Relaxed structures from a DFT study of these cases:
- P on Si's site with added H near the interface of Si3N4 on Si(001)
- P on Si's site near the interface of Si3N4 on Si(001)

They can include metastable forms and reference structures, such as a clean host or a free molecule. Learned potentials proposed many of the starting structures, and made any amorphous part.

A periodic cell (H18N72PSi162, charge +1), relaxed in r2SCAN:
253
Lattice="11.5491 0 0 0 11.5491 0 0.5542 0.4135 28.1478" pbc="T T T"
N 6.862 3.529 0.028
Si 6.563 8.95 0.042
N 11.405 5.027 0.091
N 6.557 10.639 0.119
H 0.107 5.993 0.263
N 4.04 3.935 0.463
N 4.16 0.224 0.57
Si 9.716 0.458 0.797
Si 9.926 4.557 0.977
Si 9.719 8.468 0.971
Si 2.482 3.46 1.143
Si 5.642 3.799 1.212
Si 2.553 11.52 1.236
Si 2.816 7.725 1.328
Si 5.648 11.415 1.409
Si 5.212 7.834 1.545
Si 9.97 2.37 2.217
Si 2.128 5.663 2.344
Si 9.771 6.389 2.375
Si 5.887 5.808 2.507
Si 9.633 10.206 2.484
Si 5.995 1.918 2.576
Si 2.167 9.638 2.578
Si 2.271 1.806 2.706
Si 5.72 9.679 2.928
Si 8.038 2.163 3.725
Si 0.186 6.056 3.701
Si 0.203 2.149 3.789
Si 7.875 6.051 3.771
Si 0.101 9.883 3.768
Si 3.97 5.772 3.888
Si 7.827 9.848 3.954
Si 4.151 1.931 4.057
Si 3.845 9.734 4.221
Si 0.185 4.11 5.111
Si 7.931 4.081 5.118
Si 0.169 7.926 5.143
Si 0.167 0.224 5.194
Si 7.896 0.271 5.226
Si 7.855 7.886 5.243
Si 4.052 3.929 5.304
Si 3.954 7.699 5.321
Si 4.009 0.122 5.495
Si 9.83 4.061 6.518
Si 9.811 0.181 6.601
Si 2.067 4.032 6.563
Si 6.025 4.035 6.566
Si 2.025 7.847 6.613
Si 5.935 7.838 6.605
Si 9.811 7.859 6.555
Si 2.016 0.203 6.687
Si 6.016 0.187 6.687
Si 9.813 2.153 7.917
Si 9.815 5.949 7.941
Si 5.98 2.148 7.983
Si 2.043 2.154 7.984
Si 2.06 5.932 7.96
Si 5.973 5.934 7.972
Si 2.072 9.768 7.973
Si 5.976 9.757 7.977
Si 9.808 9.769 7.952
Si 4.01 2.156 9.296
Si 7.913 2.154 9.319
Si 11.69 2.154 9.346
Si 7.896 5.95 9.328
Si 11.718 5.931 9.336
Si 4.01 5.958 9.294
Si 7.889 9.741 9.344
Si 11.721 9.745 9.348
Si 4.022 9.774 9.306
Si 4.024 0.185 10.593
Si 7.892 0.187 10.604
Si 11.723 0.177 10.617
Si 4 4.068 10.686
Si 7.88 4.061 10.729
Si 11.724 4.061 10.742
Si 11.738 7.817 10.742
Si 4.018 7.851 10.704
Si 7.878 7.829 10.754
Si 2.107 0.204 11.95
Si 5.953 0.225 11.927
Si 9.81 11.676 11.961
Si 2.115 4.081 12.105
Si 5.91 4.08 12.057
Si 9.812 4.085 12.094
Si 2.12 7.828 12.127
Si 5.919 7.828 12.107
Si 9.82 7.783 12.111
Si 2.161 2.093 13.349
Si 5.867 2.117 13.33
Si 9.791 2.059 13.259
Si 2.083 9.862 13.325
Si 5.976 9.874 13.278
Si 9.796 9.773 13.353
Si 2.147 5.932 13.613
Si 5.877 5.913 13.566
Si 9.813 5.925 13.604
Si 7.852 2.03 14.53
Si 11.747 2.058 14.593
Si 4.045 10.011 14.579
Si 7.869 9.724 14.674
Si 11.74 9.75 14.736
Si 4.012 2.191 14.826
Si 7.812 5.848 14.912
Si 11.772 5.933 15
Si 4.027 5.924 15.13
Si 7.867 11.711 15.89
Si 11.329 11.737 15.874
Si 4.126 8.22 15.983
Si 4.025 0.265 16.145
Si 7.868 3.754 16.073
Si 11.729 3.798 16.117
Si 7.772 7.858 16.146
Si 11.842 7.98 16.285
Si 4.007 3.807 16.594
H 9.598 9.788 17.137
Si 9.631 0.731 17.345
Si 9.794 3.189 17.285
Si 9.73 8.301 17.315
Si 2.372 8.734 17.399
Si 6.068 11.705 17.381
Si 5.918 8.531 17.467
Si 6.189 3.223 17.646
Si 1.826 3.276 17.728
P 2.922 0.316 18.224
N 6.09 10.138 18.168
N 2.099 10.315 18.266
N 6.322 1.555 18.439
N 1.641 1.591 18.467
N 2.781 7.467 18.541
N 5.665 7.39 18.747
H 6.397 6.689 18.831
N 9.811 4.018 18.868
N 6.663 4.344 18.94
N 1.351 4.503 18.932
H 11.594 7.168 18.878
H 6.766 10.096 18.94
N 4.029 5.111 19.419
Si 4.185 6.847 19.408
N 11.116 9.879 19.423
Si 9.91 11.133 19.422
Si 1.36 7.336 19.525
Si 9.804 8.696 19.621
Si 8.233 4.074 19.675
Si 11.341 4.251 19.757
Si 1.212 10.15 19.808
Si 0.763 1.359 20.051
N 8.737 10.065 20.13
N 10.649 0.871 20.202
Si 6.427 1.685 20.209
Si 5.378 4.308 20.181
Si 2.486 4.895 20.251
H 10.027 1.638 20.437
N 1.613 8.73 20.546
N 7.837 2.619 20.604
N 0.492 2.915 20.645
N 5.116 2.707 20.682
N 1.753 6.332 20.796
H 4.024 10.336 20.842
N 1.566 11.533 20.816
N 9.29 7.75 20.988
N 8.402 5.045 21.092
H 6.113 8.641 21.062
N 4.157 7.18 21.18
N 10.963 5.064 21.267
N 6.001 0.559 21.492
Si 2.576 7.728 21.525
H 6.531 5.792 21.606
Si 8.342 9.202 21.615
N 5.785 5.109 21.657
Si 9.606 6.144 21.692
N 6.617 9.212 21.739
N 3.1 4.376 21.799
N 3.989 10.405 21.863
Si 11.252 3.481 22.042
Si 8.307 3.581 21.994
Si 4.892 1.795 22.143
Si 4.291 5.709 22.211
Si 2.659 11.476 22.236
N 3.174 1.579 22.342
Si 5.701 10.572 22.289
N 9.79 2.763 22.374
H 11.595 8.776 22.509
Si 2.513 3.11 22.827
H 11.034 11.55 22.802
N 11.308 7.964 23.044
N 2.41 8.081 23.109
N 0.829 3.036 23.206
N 8.969 9.53 23.233
N 9.299 6.407 23.422
N 8 3.8 23.704
N 5.444 2.03 23.803
Si 9.824 8.075 23.839
N 2.104 10.838 23.803
N 10.898 11.512 23.811
N 8.228 0.936 23.851
Si 9.112 2.404 23.902
N 4.223 5.947 23.913
Si 1.107 7.425 23.931
N 6.054 10.821 23.996
N 1.363 5.783 24.081
H 4.442 7.919 24.235
Si 9.233 11.074 24.18
Si 2.673 9.243 24.318
Si 6.592 0.879 24.438
N 3.089 3.527 24.365
H 0.602 5.27 24.519
Si 8.395 5.317 24.481
Si 2.83 5.2 24.742
N 4.308 8.822 24.681
Si 11.993 2.742 24.834
Si 0.805 11.537 24.776
N 7.048 6.296 24.882
Si 5.5 5.638 25.016
N 10.287 2.506 25.066
Si 4.472 2.792 25.062
N 1.409 8.43 25.324
Si 5.563 9.767 25.284
N 1.301 1.484 25.528
N 10.104 8.393 25.558
N 5.243 4.135 25.785
N 11.952 4.083 25.895
N 8.816 10.833 25.855
N 9.117 4.875 26.011
N 11.898 10.71 26.148
N 6.582 1.006 26.181
Si 10.313 3.717 26.248
N 3.93 1.729 26.308
N 6.988 8.837 26.279
Si 11.67 9.033 26.266
Si 6.774 7.072 26.442
Si 8.825 9.221 26.357
N 2.817 5.334 26.481
N 4.752 10.577 26.516
N 5.197 6.516 26.566
Si 2.312 1.715 26.938
Si 5.041 0.631 26.996
H 4.043 10.034 26.993
Si 8.006 11.937 27.028
Si 4.446 5.059 27.067
Si 1.42 4.573 27.156
H 10.273 3.251 27.632
Si 8.587 5.079 27.68
N 7.796 6.58 27.686
Si 12.004 11.075 27.827
N 9.039 1.328 27.897
N 2.061 3.18 27.935
H 2.987 8.323 28.046
N 11.608 9.245 28.031
N 2.042 11.883 27.994
H 7.755 2.974 28.121
H 8.387 7.309 28.076
N 8.845 9 28.066

A periodic cell (H18N72PSi162, net moment 1 μB), relaxed in r2SCAN:
253
Lattice="11.5491 0 0 0 11.5491 0 0.5542 0.4135 28.1478" pbc="T T T"
N 6.856 3.525 0.031
Si 6.564 8.943 0.048
N 11.398 5.018 0.085
N 6.562 10.632 0.13
H 0.099 5.985 0.256
N 4.033 3.929 0.467
N 4.158 0.218 0.578
Si 9.714 0.45 0.804
Si 9.922 4.549 0.977
Si 9.714 8.459 0.982
Si 2.473 3.457 1.144
Si 5.636 3.796 1.216
Si 2.549 11.517 1.242
Si 2.808 7.726 1.328
Si 5.647 11.41 1.416
Si 5.204 7.832 1.547
Si 9.963 2.367 2.219
Si 2.118 5.665 2.343
Si 9.762 6.382 2.377
Si 5.877 5.808 2.509
Si 9.623 10.202 2.488
Si 5.987 1.917 2.579
Si 2.158 9.637 2.58
Si 2.26 1.807 2.705
Si 5.71 9.676 2.933
Si 8.03 2.169 3.725
Si 0.177 6.061 3.703
Si 0.195 2.156 3.789
Si 7.865 6.054 3.773
Si 0.092 9.888 3.77
Si 3.957 5.778 3.889
Si 7.817 9.852 3.958
Si 4.138 1.939 4.054
Si 3.833 9.739 4.223
Si 0.172 4.117 5.113
Si 7.919 4.086 5.119
Si 0.156 7.932 5.146
Si 0.157 0.234 5.19
Si 7.884 0.279 5.224
Si 7.843 7.891 5.244
Si 4.035 3.935 5.302
Si 3.94 7.706 5.323
Si 3.993 0.132 5.489
Si 9.816 4.073 6.52
Si 9.802 0.196 6.594
Si 2.052 4.044 6.566
Si 6.008 4.042 6.561
Si 5.921 7.849 6.603
Si 2.01 7.857 6.617
Si 9.797 7.871 6.558
Si 2.001 0.216 6.685
Si 5.999 0.202 6.677
Si 9.799 2.163 7.916
Si 9.795 5.962 7.945
Si 9.797 9.792 7.943
Si 2.025 2.165 7.986
Si 5.963 2.158 7.978
Si 2.041 5.944 7.965
Si 5.956 5.941 7.962
Si 2.055 9.785 7.971
Si 5.958 9.777 7.966
Si 3.994 2.17 9.294
Si 7.895 2.164 9.313
Si 11.672 2.168 9.349
Si 11.696 5.949 9.342
Si 3.998 5.972 9.29
Si 7.868 5.963 9.324
Si 4.007 9.798 9.299
Si 7.873 9.779 9.323
Si 11.704 9.769 9.347
Si 4.002 0.204 10.598
Si 7.872 0.209 10.614
Si 11.699 0.196 10.629
Si 3.988 4.083 10.681
Si 7.865 4.068 10.721
Si 11.7 4.075 10.745
Si 11.711 7.845 10.739
Si 4.005 7.873 10.689
Si 7.853 7.869 10.709
Si 5.926 0.255 11.937
Si 2.088 0.227 11.96
Si 5.899 4.093 12.049
Si 9.784 11.696 11.974
Si 2.099 4.101 12.094
Si 9.782 4.077 12.097
Si 9.764 7.821 12.076
Si 2.108 7.857 12.107
Si 5.915 7.892 12.079
Si 9.802 2.068 13.299
Si 2.054 9.876 13.328
Si 5.938 9.918 13.308
Si 2.136 2.127 13.356
Si 5.846 2.141 13.353
Si 9.759 9.777 13.35
Si 5.908 5.97 13.493
Si 9.765 5.959 13.545
Si 2.138 5.963 13.582
Si 7.836 2.027 14.547
Si 11.743 2.037 14.628
Si 3.993 10.085 14.614
Si 7.837 9.768 14.694
Si 11.681 9.766 14.697
Si 3.972 2.235 14.847
Si 7.799 5.873 14.903
Si 11.714 5.963 14.91
Si 4.084 6.007 15.022
Si 11.692 3.878 16.046
Si 4.122 8.245 15.957
Si 7.82 11.739 15.962
Si 11.584 11.695 16.017
Si 7.872 3.765 16.071
Si 7.752 7.885 16.148
Si 3.892 0.326 16.221
Si 11.807 7.957 16.221
Si 4.056 4 16.486
H 9.611 9.787 17.152
Si 9.674 0.694 17.346
Si 9.806 3.167 17.274
Si 9.726 8.295 17.309
Si 2.334 8.581 17.365
Si 5.968 11.719 17.416
Si 1.926 3.749 17.502
Si 5.888 8.543 17.474
P 1.808 11.663 17.48
Si 6.175 3.256 17.64
N 6.038 10.145 18.2
N 2.054 10.154 18.226
N 6.258 1.576 18.457
N 2.752 7.377 18.546
N 1.285 1.166 18.566
N 5.638 7.371 18.732
H 6.375 6.673 18.801
N 9.802 4 18.86
H 11.573 7.175 18.93
H 6.778 10.109 18.915
N 6.655 4.342 18.96
N 1.334 4.587 18.95
Si 4.174 6.815 19.413
N 4.02 5.082 19.455
N 11.103 9.881 19.474
Si 9.885 11.138 19.491
Si 1.349 7.29 19.566
Si 9.808 8.686 19.616
Si 8.235 4.059 19.676
Si 11.338 4.204 19.732
Si 1.218 10.128 19.827
Si 0.656 1.22 20.145
N 8.696 10.018 20.111
Si 6.415 1.681 20.223
Si 5.376 4.288 20.204
Si 2.473 4.885 20.29
N 10.554 0.752 20.492
N 1.652 8.705 20.539
N 7.826 2.611 20.619
N 0.477 2.856 20.611
N 5.108 2.693 20.718
H 9.951 1.519 20.772
N 1.755 6.32 20.863
H 3.997 10.232 20.904
N 1.546 11.447 20.932
N 9.305 7.729 20.992
N 8.405 5.035 21.093
H 6.11 8.626 21.075
N 10.971 5.031 21.25
N 4.165 7.161 21.19
N 5.997 0.538 21.502
Si 2.591 7.722 21.548
H 6.524 5.787 21.611
Si 8.341 9.174 21.61
N 5.792 5.09 21.678
Si 9.621 6.122 21.684
N 3.1 4.347 21.823
N 6.616 9.18 21.765
N 3.998 10.368 21.917
Si 11.26 3.457 22.019
Si 8.298 3.58 22.001
Si 4.889 1.768 22.164
Si 4.293 5.689 22.219
Si 5.71 10.549 22.304
Si 2.657 11.432 22.286
N 3.18 1.541 22.379
N 9.787 2.775 22.387
H 11.601 8.773 22.516
Si 2.515 3.075 22.84
H 11.038 11.531 22.808
N 11.319 7.963 23.057
N 2.422 8.078 23.134
N 0.827 3.008 23.199
N 8.97 9.514 23.234
N 9.311 6.39 23.422
N 7.991 3.79 23.714
N 5.45 2.014 23.82
Si 9.828 8.063 23.838
N 10.905 11.492 23.821
N 8.231 0.925 23.856
Si 9.108 2.398 23.906
N 4.224 5.929 23.921
Si 1.114 7.417 23.942
N 2.127 10.818 23.871
N 6.063 10.805 24.013
N 1.366 5.772 24.081
Si 9.239 11.06 24.18
H 4.455 7.905 24.254
Si 6.597 0.865 24.449
N 3.082 3.507 24.38
Si 2.683 9.224 24.358
H 0.599 5.256 24.502
Si 8.399 5.308 24.481
Si 2.828 5.184 24.744
N 4.317 8.796 24.721
Si 11.988 2.726 24.83
Si 0.805 11.518 24.796
N 7.051 6.286 24.887
Si 5.503 5.622 25.021
N 10.282 2.494 25.071
Si 4.471 2.777 25.071
Si 5.571 9.754 25.299
N 1.411 8.404 25.351
N 1.291 1.472 25.54
N 10.102 8.378 25.564
N 5.242 4.121 25.793
N 11.952 4.072 25.889
N 8.815 10.822 25.858
N 9.118 4.866 26.015
N 6.584 0.997 26.193
Si 10.315 3.707 26.249
N 11.888 10.694 26.166
N 3.928 1.715 26.317
N 6.99 8.826 26.289
Si 11.668 9.015 26.28
Si 6.775 7.061 26.446
Si 8.826 9.211 26.36
N 2.816 5.326 26.484
N 4.761 10.565 26.533
N 5.201 6.502 26.572
Si 2.307 1.705 26.942
Si 5.042 0.623 27.004
H 4.051 10.024 27.008
Si 8.009 11.927 27.034
Si 4.442 5.049 27.07
Si 1.416 4.564 27.152
H 10.283 3.247 27.635
Si 8.585 5.07 27.682
N 7.797 6.572 27.692
Si 12.001 11.061 27.841
N 9.042 1.321 27.899
N 2.055 3.173 27.936
H 2.983 8.326 28.045
N 11.608 9.229 28.049
N 2.04 11.874 28
H 7.745 2.969 28.122
H 8.39 7.302 28.077
N 8.845 8.992 28.071

A periodic cell (H18N72PSi162, charge -1), relaxed in r2SCAN:
253
Lattice="11.5491 0 0 0 11.5491 0 0.5542 0.4135 28.1478" pbc="T T T"
N 6.857 3.525 0.029
Si 6.568 8.942 0.044
N 11.4 5.019 0.08
N 6.568 10.63 0.13
H 0.103 5.984 0.253
N 4.034 3.93 0.463
N 4.163 0.22 0.576
Si 9.717 0.45 0.804
Si 9.924 4.551 0.974
Si 9.717 8.457 0.981
Si 2.474 3.461 1.139
Si 5.636 3.798 1.214
Si 2.553 11.52 1.241
Si 2.813 7.732 1.326
Si 5.652 11.412 1.414
Si 5.209 7.837 1.546
Si 9.965 2.37 2.217
Si 2.121 5.671 2.341
Si 9.765 6.383 2.375
Si 5.879 5.811 2.509
Si 9.624 10.203 2.486
Si 5.989 1.921 2.578
Si 2.161 9.642 2.579
Si 2.262 1.813 2.701
Si 5.713 9.68 2.933
Si 8.032 2.175 3.724
Si 0.181 6.068 3.702
Si 0.198 2.164 3.786
Si 7.867 6.059 3.772
Si 0.095 9.895 3.768
Si 3.959 5.785 3.888
Si 4.138 1.947 4.05
Si 7.82 9.858 3.958
Si 3.836 9.747 4.222
Si 0.175 4.125 5.114
Si 7.921 4.092 5.12
Si 0.16 7.939 5.145
Si 0.161 0.242 5.187
Si 7.887 0.286 5.223
Si 7.846 7.897 5.245
Si 4.037 3.942 5.302
Si 3.942 7.714 5.323
Si 3.994 0.142 5.486
Si 9.819 4.082 6.522
Si 9.808 0.207 6.59
Si 2.054 4.051 6.568
Si 6.01 4.051 6.561
Si 2.013 7.866 6.618
Si 5.923 7.858 6.603
Si 9.802 7.879 6.559
Si 2.004 0.225 6.684
Si 5.999 0.213 6.674
Si 9.803 2.171 7.915
Si 9.798 5.973 7.947
Si 9.804 9.805 7.938
Si 2.029 2.173 7.988
Si 5.965 2.167 7.979
Si 2.044 5.953 7.967
Si 5.957 5.951 7.961
Si 2.059 9.796 7.972
Si 5.959 9.79 7.963
Si 3.997 2.178 9.296
Si 7.899 2.175 9.313
Si 4.001 5.981 9.294
Si 7.867 5.977 9.323
Si 11.699 5.957 9.346
Si 4.01 9.808 9.301
Si 7.878 9.799 9.312
Si 11.707 9.779 9.348
Si 11.675 2.177 9.351
Si 4.003 0.214 10.603
Si 7.871 0.222 10.617
Si 11.702 0.205 10.633
Si 3.991 4.09 10.685
Si 7.868 4.08 10.718
Si 11.705 4.083 10.749
Si 4.008 7.884 10.691
Si 7.855 7.895 10.695
Si 11.716 7.856 10.741
Si 5.926 0.273 11.945
Si 2.089 0.237 11.968
Si 5.909 4.104 12.045
Si 9.784 11.709 11.979
Si 2.104 4.107 12.1
Si 9.782 4.089 12.094
Si 9.76 7.827 12.063
Si 2.113 7.861 12.114
Si 5.927 7.916 12.068
Si 9.805 2.084 13.303
Si 9.752 9.78 13.342
Si 2.057 9.882 13.334
Si 5.928 9.936 13.317
Si 2.139 2.135 13.369
Si 5.839 2.158 13.365
Si 5.926 5.991 13.465
Si 9.774 5.973 13.537
Si 2.148 5.968 13.592
Si 7.836 2.038 14.55
Si 11.742 2.055 14.637
Si 3.984 10.113 14.639
Si 7.834 9.782 14.695
Si 11.673 9.76 14.687
Si 3.969 2.258 14.87
Si 7.806 5.878 14.891
Si 11.713 5.948 14.911
Si 4.122 6.01 15.004
Si 4.129 8.241 15.938
Si 11.558 11.695 15.991
Si 7.815 11.751 15.972
Si 7.884 3.776 16.073
Si 11.759 3.885 16.074
Si 7.752 7.89 16.139
Si 11.808 7.943 16.204
Si 3.857 0.363 16.254
Si 4.027 4.046 16.488
H 9.613 9.78 17.157
Si 9.832 3.178 17.259
Si 9.73 8.286 17.299
Si 2.339 8.539 17.346
Si 9.677 0.702 17.354
Si 5.95 11.729 17.413
Si 1.973 3.617 17.539
Si 5.884 8.547 17.465
P 1.752 11.605 17.479
Si 6.164 3.273 17.626
N 2.048 10.096 18.201
N 6.028 10.15 18.193
N 6.255 1.581 18.457
N 2.756 7.358 18.545
N 1.087 0.937 18.621
N 5.641 7.375 18.728
H 6.373 6.671 18.783
N 9.807 3.997 18.858
H 11.573 7.184 18.933
H 6.776 10.113 18.899
N 6.66 4.342 18.963
N 1.336 4.585 18.96
Si 4.179 6.813 19.408
N 4.029 5.085 19.466
N 11.093 9.868 19.485
Si 9.872 11.123 19.503
Si 1.353 7.286 19.565
Si 9.811 8.668 19.608
Si 8.243 4.051 19.671
Si 11.352 4.187 19.723
Si 1.215 10.139 19.805
N 8.678 9.987 20.094
Si 0.589 1.161 20.206
Si 6.415 1.681 20.215
Si 5.382 4.287 20.205
Si 2.47 4.891 20.281
N 1.659 8.712 20.529
N 10.497 0.69 20.589
N 7.826 2.606 20.621
N 0.445 2.814 20.606
N 5.112 2.693 20.724
H 9.895 1.46 20.863
N 1.759 6.327 20.872
H 3.985 10.208 20.924
N 9.311 7.715 20.995
N 1.532 11.422 20.983
N 8.409 5.028 21.093
H 6.105 8.619 21.081
N 10.979 5.016 21.25
N 4.17 7.165 21.19
N 5.999 0.533 21.501
Si 2.594 7.733 21.541
H 6.521 5.788 21.614
Si 8.34 9.159 21.6
N 5.795 5.086 21.686
Si 9.63 6.108 21.679
N 3.095 4.345 21.821
N 6.616 9.169 21.773
N 4.001 10.362 21.934
Si 11.256 3.444 22.011
Si 8.293 3.577 22
Si 4.892 1.763 22.161
Si 4.289 5.688 22.21
Si 5.714 10.545 22.302
Si 2.658 11.424 22.304
N 3.185 1.534 22.388
N 9.781 2.777 22.398
H 11.602 8.756 22.487
Si 2.516 3.071 22.832
H 11.042 11.516 22.81
N 11.324 7.965 23.057
N 2.427 8.084 23.134
N 0.826 3 23.195
N 8.97 9.509 23.23
N 9.318 6.383 23.423
N 7.984 3.788 23.718
N 5.453 2.01 23.821
Si 9.831 8.06 23.831
N 10.911 11.484 23.824
N 8.233 0.921 23.859
Si 9.104 2.398 23.91
N 4.224 5.927 23.918
Si 1.119 7.418 23.936
N 2.141 10.818 23.898
N 6.066 10.802 24.014
N 1.368 5.773 24.077
Si 9.242 11.054 24.175
H 4.459 7.903 24.255
Si 6.599 0.861 24.448
N 3.081 3.504 24.377
Si 2.688 9.22 24.365
H 0.596 5.255 24.483
Si 8.401 5.306 24.478
Si 2.829 5.181 24.736
N 4.32 8.789 24.732
Si 11.988 2.723 24.825
Si 0.807 11.513 24.801
N 7.053 6.284 24.885
Si 5.504 5.62 25.014
N 10.281 2.49 25.074
Si 4.471 2.775 25.065
Si 5.574 9.752 25.299
N 1.414 8.397 25.354
N 1.287 1.471 25.544
N 10.105 8.374 25.562
N 5.243 4.119 25.789
N 11.953 4.071 25.884
N 8.817 10.818 25.857
N 9.119 4.864 26.015
N 6.587 0.996 26.193
Si 10.317 3.706 26.247
N 11.887 10.69 26.171
N 3.929 1.714 26.315
N 6.993 8.823 26.289
Si 11.67 9.01 26.28
Si 6.776 7.058 26.443
Si 8.829 9.207 26.357
N 2.817 5.324 26.479
N 4.768 10.563 26.536
N 5.203 6.499 26.569
Si 2.308 1.705 26.939
Si 5.045 0.623 27.002
H 4.054 10.024 27.007
Si 8.014 11.924 27.031
Si 1.417 4.564 27.145
Si 4.444 5.047 27.064
H 10.288 3.251 27.635
Si 8.587 5.07 27.68
N 7.798 6.571 27.691
Si 12.005 11.057 27.843
N 9.047 1.319 27.895
N 2.057 3.174 27.933
H 2.989 8.332 28.043
N 2.043 11.874 28
H 7.744 2.969 28.121
H 8.391 7.301 28.074
N 8.849 8.989 28.069
N 11.612 9.224 28.051
